Simulation summary

r2SCAN+rVV10 gives BaCl5La [No. 15] a calculated least direct gap of 4.49 eV.